Calculated properties

wurtzite aluminum nitride (P63mc, No. 186), Mg at the Al position complexed with Mg at the Al position (Mg_Al–Mg_Al), charge -1, spin 1/2, about Cs symmetry, nucleus: N with 4 Al at 1.88 to 1.90 Å, 2.94 Å from the atom with the most spin, mean of 2 alike; HSE; principal component of A(¹⁴N) with the smallest absolute value: -0.25 MHz; intermediate-magnitude principal value of the ¹⁴N hyperfine tensor: -0.28 MHz; largest-magnitude principal value of the ¹⁴N hyperfine tensor: 4.49 MHz; core-polarization contribution to the ¹⁴N isotropic hyperfine coupling constant: -1.43 MHz